Calculated properties

With r2SCAN+rVV10//rev-vdW-DF2, we obtain for the reaction Ru(EtCp)(dmpd)* → Ru(CH3C(CH)CHC(CH2)CH3)(EtCp)* + H* on Ru(10-15) precovered with 1.2 dmpd per nm² (1.69 nm² cell, dmpd: 2,4-dimethylpentadienyl) (remark: the same calculation in rev-vdW-DF2 missed its lab check on clean surfaces' barriers) a transition-state energy relative to the adsorbed reactant of 0.24 eV, an energy of the activated complex relative to the reactant in the gas phase of -2.45 eV and a difference in gas-referenced transition-state energy between the covered and clean surfaces (covered − clean) of 1.90 eV.
With r²SCAN, we obtain for germanium (space group Fd-3m) substitutionally doped with zinc to 3.4×10²⁰ atoms/cm³ (0.781 atomic percent) (periodic array of neutral dopants, at the undoped r2SCAN lattice, conduction band edge taken at L) (remark: not checked against measurements) a Δ(EV − EF) due to SOC for the undoped host with rigid bands at the same hole concentration p of 0.091 eV.
With PBEsol on HSE06 geometries, we obtain for the Y_Zr–H_i pair in HfO4Zr (Pc, No. 7) (polar orthorhombic phase, Hf and Zr in alternate (001) planes, charge -1, spin 1/2, about C1 symmetry, nucleus: O with 2 Hf at 2.13 to 2.28 Å and 2 Zr at 2.14 to 2.21 Å, 2.21 Å from the atom with the most spin) (remark: this charge is never the stable one) an a_iso(¹⁷O) of -7.94 MHz, an anisotropic part b of the ¹⁷O hyperfine interaction (A∥ = a_iso + 2b) of -5.60 MHz and a net unpaired spin inside the atomic Voronoi polyhedron of 0.051 electrons.
Calculations on Zn2/Cu(111) (most stable isomer not lying flat on the surface) with r2SCAN+rVV10 yield a shortest Zn-Zn distance in the cluster of 2.50 angstrom, a d_min to surface Cu of 2.41 angstrom, a cluster charge by Bader (QTAIM) partitioning of 0.30 e, a net spin magnetization of the cluster by Hirshfeld partitioning of 0.0 μ_B and an adhesion energy from a single-point free-cluster reference at the supported geometry (positive if bound) of 2.16 eV.
Calculations on the Al_Zr–N_O pair in monoclinic O2Zr (most stable geometry for each charge state) with r²SCAN (remark: not checked against measurements) yield a relaxation volume at charge +3, Fermi level at the top of the valence band of -0.2 Å^3 and a V_rel (q = +3, EF = CBM) of 0.1 Å^3.
Calculations on an O atom (bonded to 3 In and 1 Zn; 3.68 Å from the defect) at interstitial H (charge -1; as H on metal; nearest metals Zn at 1.7 Å, Zn at 2.0 Å, In at 2.0 Å, In at 2.8 Å and Zn at 3.3 Å) in amorphous ternary oxide containing indium and zinc in a mole ratio of 1 to 2 with r²SCAN (remark: such values missed their lab check; a learned potential made the glass; it may ionize in a larger cell; usually not the lowest form at this charge) yield an electric quadrupole coupling constant C_Q of the O-17 nucleus of -2.67 MHz and a quadrupolar asymmetry parameter ηQ of 0.47.
With r2SCAN on HSE06 geometries, we obtain for Pd_Si in 4H-CSi (4H polytype, charge -2, spin 1, on the hexagonal site of Si, about C3v symmetry, nucleus: Pd with 4 C at 2.09 to 2.14 Å, part of the defect and with the most spin) (remark: transition-metal guests' couplings missed their lab check; the ground state is unsure; the orbital term is left out, and may be large) a dipolar ¹⁰⁵Pd hyperfine coupling constant T (A∥ = A_iso + 2T) of 14.9 MHz.
With transition-state theory on PBEsol, we obtain for a rhenium adatom on titanium (0001) (remark: the same calculation in r2SCAN+rVV10 missed its lab check on barriers; the program warned about an electronic state) a k_hop per path along the easiest direction (T = 25 °C) of 2.9e+07 s⁻¹, a k_hop per path along the easiest direction (T = 100 °C) of 2.7e+08 s⁻¹, a k_hop per path along the easiest direction (T = 250 °C) of 3.4e+09 s⁻¹ and a k_hop per path along the easiest direction (T = 400 °C) of 1.4e+10 s⁻¹.
Calculations on Ir_Al in AlInP2 (P-4m2, No. 115) with r²SCAN yield a dNN(Ir–P) at q = +1 of 2.30 angstrom and a Δr(Ir) from the lattice site, q = +1 of 0.09 angstrom.
Calculations on the band of the antisymmetric C-H stretch of CH2 bonded to C and O (the lower in wavenumber of 2 such; one mode per cell) at the reacting site after the step O-HfCl3* + glycol → O-HfCl2(OCH2CH2OH)* + HCl (earlier: HfCl4 binds at O-H and loses Cl as HCl) on α-cristobalite SiO2(101) with 4.9 single silanols per nm² (1.6 nm² cell) with PBEsol (remark: another conformer than in r2SCAN+rVV10; the product may have lower forms) yield a mean bond length ⟨r⟩ of the stretching bonds of 1.106 angstrom.
With HSE06, we obtain for O_As in ZB AsGa (N↑ − N↓ equivalent to 0 μB at q = +1 and 1 μB at q = 0) (remark: one charge is never the lowest (negative U)) a ΔQ (+1/0) of 4.60 amu^½ Å and a ΔR_max between charge states +1 and 0 of 0.51 angstrom.
Calculations on Mo_Zn in zinc blende SeZn (F-43m, No. 216) with HSE06 (remark: less sure for a partly filled d or f shell; the host's gap may be too narrow) yield a (2+/+) defect level above the top of the valence band of 0.74 eV and a (2+/+) defect level below the bottom of the conduction band of 1.68 eV.